{"compound": "HZO", "space_group": "Pc, monoclinic", "system": "S at the O position, O site, 2 Hf + 2 Zr neighbours at a mean 2.19 Å, net moment 1 μB at charge +5 and 0 μB at charge +4, metastable form at charge +5", "method": "HISS", "remark": "it has rearranged away from the named sites; one charge is never the lowest (negative U); an unsure charge correction; a lower structure may be missing; such values missed their lab check", "relaxation energy (charge +5, from the geometry of charge +4) [eV]": 1.07, "Huang Rhys factor (charge +5, from the geometry of charge +4)": 31, "effective phonon energy (charge +5, along the +5/+4 configuration coordinate) [meV]": 29, "relaxation energy (charge +4, from the geometry of charge +5) [eV]": 1.32, "Huang Rhys factor (charge +4, from the geometry of charge +5)": 37, "effective phonon energy (charge +4, along the +5/+4 configuration coordinate) [meV]": 31}
{"compound": "3C-SiC", "space_group": "F-43m", "system": "vacancy of C, net spin 1 μB at charge +1 and 0 μB at charge 0", "method": "DD-r2SCAN", "remark": "a lower electronic state was found; such values missed their lab check", "relaxation energy (charge +1, from the geometry of charge 0) [eV]": 0.75, "Huang Rhys factor (charge +1, from the geometry of charge 0)": 18, "effective phonon energy (charge +1, along the +1/0 configuration coordinate) [meV]": 39, "relaxation energy (charge 0, from the geometry of charge +1) [eV]": 0.65, "Huang Rhys factor (charge 0, from the geometry of charge +1)": 15, "effective phonon energy (charge 0, along the +1/0 configuration coordinate) [meV]": 40}
{"compound": "aluminum nitride", "system": "Al antisite on the N site, μ_tot(q = +1) = 3 μB, μ_tot(q = 0) = 2 μB", "method": "HISS", "remark": "such values missed their lab check", "relaxation energy (charge +1, from the geometry of charge 0) [eV]": 0.87, "Huang Rhys factor (charge +1, from the geometry of charge 0)": 19, "effective phonon energy (charge +1, along the +1/0 configuration coordinate) [meV]": 39, "relaxation energy (charge 0, from the geometry of charge +1) [eV]": 0.79, "Huang Rhys factor (charge 0, from the geometry of charge +1)": 17, "effective phonon energy (charge 0, along the +1/0 configuration coordinate) [meV]": 39}
{"compound": "o-hafnium oxide", "space_group": "Pca21, orthorhombic", "system": "Mg at the Hf position, total magnetic moment 1 μB for q = +1 and 0 μB for q = 0, metastable configuration at q = 0", "method": "DD-r2SCAN", "remark": "the same atoms are lower as another defect; such values missed their lab check", "relaxation energy (charge +1, from the geometry of charge 0) [eV]": 1.29, "Huang Rhys factor (charge +1, from the geometry of charge 0)": 37, "effective phonon energy (charge +1, along the +1/0 configuration coordinate) [meV]": 30, "relaxation energy (charge 0, from the geometry of charge +1) [eV]": 1.51, "Huang Rhys factor (charge 0, from the geometry of charge +1)": 39, "effective phonon energy (charge 0, along the +1/0 configuration coordinate) [meV]": 34}
{"compound": "monoclinic gallium oxide", "system": "C at the O position complexed with interstitial H, on O bonded to 3 Ga at 1.91 Å on average, magnetization 1 μB per cell at charge +2 and 0 μB per cell at charge +1, not the lowest-energy form at charge +1", "method": "r2SCAN", "remark": "it has rearranged away from the named sites; one charge is never the lowest (negative U); such values missed their lab check", "relaxation energy (charge +2, from the geometry of charge +1) [eV]": 1.31, "Huang Rhys factor (charge +2, from the geometry of charge +1)": 29, "effective phonon energy (charge +2, along the +2/+1 configuration coordinate) [meV]": 39, "relaxation energy (charge +1, from the geometry of charge +2) [eV]": 1.79, "Huang Rhys factor (charge +1, from the geometry of charge +2)": 36, "effective phonon energy (charge +1, along the +2/+1 configuration coordinate) [meV]": 47}
{"compound": "silicon", "system": "substitutional Zn impurity complexed with interstitial Cu, μ_tot(q = +1) = 2 μB, μ_tot(q = 0) = 1 μB", "method": "r2SCAN", "remark": "the spin is unsure; one charge would lose its carrier to a band; depends on the cell's size; such values missed their lab check", "relaxation energy (charge +1, from the geometry of charge 0) [eV]": 0.02, "Huang Rhys factor (charge +1, from the geometry of charge 0)": 1.4, "effective phonon energy (charge +1, along the +1/0 configuration coordinate) [meV]": 16, "relaxation energy (charge 0, from the geometry of charge +1) [eV]": 0.02, "Huang Rhys factor (charge 0, from the geometry of charge +1)": 1.2, "effective phonon energy (charge 0, along the +1/0 configuration coordinate) [meV]": 18}